Computed values

- ScPoBr (Pmmn), sheet, 2 layers: rVV10 VBM depth below vacuum 4.79 eV
- rhombohedral Ni3Se2 (R32, No. 155): GGA-PBEsol density of electronic states g(E) within roughly 0.2 eV on either side of the Fermi level 0.407 states/eV per atom
- CaZrO3 (Cmcm, No. 63), (010) facet, 20.7 Å thick layer: TASK VBM depth below vacuum 2.72 eV
- Gd2Te3 (Pnma, No. 62), (100) facet, 11.9 Å thick layer: HSE largest local magnetic moment (spin contribution) 6.899 μB
- Heusler ScPd2In (Fm-3m, No. 225), (110) facet, 6.9 Å thick layer: HSE calculated energy band gap 0.00 eV
- Sc4ZrCu5 (P4/mmm, No. 123): r²SCAN density of electronic states g(E) within roughly 0.4 eV on either side of the Fermi level 0.815 states/eV per atom
- ordered In0.25Ga0.25Al0.5P0.5Sb0.5 (Cm, No. 8), (010) facet, 4.1 Å thick layer: r²SCAN calculated smallest direct gap 1.946 eV
- Ti10Sn7 (P-31m, No. 162), (10-11) facet, 8.7 Å thick layer: PET-OMAD-S (machine-learned potential) E_surf 1.46 J m-2
- Ag3O4 (P21/c, No. 14), (010) facet, 9.2 Å thick layer: GGA-PBEsol E_surf 1.07 J m-2
- Hf2InN (P63/mmc, No. 194), W_Hf, 1 out of 16: r²SCAN substitutional energy 2.84 eV
- MgGa5 (C2/m), (110) surface, 7.3 Å film: DFT-LDA density of electronic states g(E) within roughly 0.2 eV on either side of the Fermi level 0.288 states/eV per atom
- TeSe2 (C2/m), sheet, 1 layer: r2SCAN+D3(BJ) nearest-neighbor distance averaged over all atoms 2.515 angstrom, thickness d from the bottommost to the topmost atom 1.804 angstrom, a-axis length 3.930 angstrom, b lattice parameter 5.150 angstrom
- tetragonal zircon BiVO4, Y_Bi, 1 out of 6: HSE calculated widest gap in the density of states around E_F 3.717 eV, calculated occupied-unoccupied gap 3.717 eV
- Ti6PdSb (Pm-3, No. 200): r²SCAN density of electronic states g(E) within roughly 0.4 eV on either side of the Fermi level 1.062 states/eV per atom, G_H 66.21 GPa, E_Hill 170.6 GPa, elastic constant C11 235.2 GPa, elastic constant C12 83.67 GPa, elastic constant C44 60.50 GPa
- Nb6Mo5Cu (Immm, No. 71): HSE (remark: doubtful: it includes the strain energy of another functional's geometry) ΔE_f -0.07 eV atom⁻¹
- Cu2Ni3Sn2 (Cm, No. 8): HISS calculated energy band gap 0.00 eV
- Zn2V3O8 (C2/m, No. 12): HSE calculated occupied-unoccupied gap 1.832 eV, largest local magnetic moment (spin contribution) 0.866 μB
- Ra2PdO3 (Immm, No. 71), (001) facet, 20.2 Å thick layer: r2SCAN+SOC (remark: doubtful: it includes the strain energy of another functional's geometry) E_surf 0.42 J m-2
- Rb2O, film, in (10-10) orientation,, thickness ≈ 14 Å: r²SCAN VBM depth below vacuum 1.54 eV
- ScCo4Sn2Ge4 (I-42m, No. 121), (001) facet, 4.1 Å thick layer: HSE calculated energy band gap 0.00 eV
- Ba3Sr2Nb4O15 (P3m1, No. 156): GGA-PBEsol calculated energy band gap 2.66 eV
- TiVO4 (Imm2, No. 44), (010) facet, 3.8 Å thick layer: HSEsol (remark: doubtful) VBM depth below vacuum 6.21 eV
- Hf2ZrMo3N6 (P-62m): PET-OMat-S (machine-learned potential) (remark: without LO-TO splitting) highest-frequency Γ mode without LO–TO splitting 597 cm⁻¹
- K2TiS3 (C2/c), neutral S vacancy (6-fold site), 24-atom cell, from the pure elements: PET-OMat-S+D3(BJ) (machine-learned potential) formation energy E_f 2.84 eV